PbHgTe₂, isolated sheet, 2L, parallel, top-layer Te over bottom-layer Hg by r²SCAN+rVV10 (remark: doubtful) -> ionization potential (IP) 5.38 eV
ScSbSeTe₂, isolated sheet, 2L, parallel, top-layer Se over bottom-layer Sc by PBE+D3(BJ) (remark: doubtful) -> ionization potential (IP) 5.62 eV
tungsten(IV) sulfide (WS₂), isolated sheet, 180°-twisted bilayer, S-on-S stacking by DFT (PBEsol) -> ionization potential (IP) 5.55 eV
SnSSe, isolated sheet, bilayer, 180° twist, S on top of Se by PBE+D3(BJ) (remark: doubtful) -> ionization potential (IP) 5.63 eV
WSTe, sheet, two layers, turned 180°, S over a hollow by DFT (r2SCAN) (remark: doubtful) -> ionization potential (IP) 3.17 eV
cadmium difluoride (CdF₂), isolated sheet, 180°-twisted bilayer, F-on-F stacking by SCAN -> ionization potential (IP) 9.26 eV
bismuth sulphide (Bi₂S₃), isolated sheet, bilayer, parallel stacking, S above subsurface S by r²SCAN+D3(BJ) -> ionization potential (IP) 6.25 eV
Y₂Te₂Se, isolated sheet, bilayer, 180° twist, Te on top of Y by r²SCAN+D3(BJ)-ATM -> ionization potential (IP) 6.16 eV
GST-124 (GeSb₂Te₄), isolated sheet by rev-vdW-DF2 (remark: doubtful) -> ionization potential (IP) 4.76 eV
WSe2, sheet, two layers, parallel, Se over Se by rev-vdW-DF2 -> ionization potential (IP) 5.30 eV
Bi₂Se₂Te, isolated sheet, 2L, parallel, top-layer Se over bottom-layer Te by DFT-LDA -> ionization potential (IP) 5.73 eV
InGaSSe, sheet, two layers, turned 180°, S over Ga by r²SCAN+D3(BJ) (remark: doubtful) -> ionization potential (IP) 5.54 eV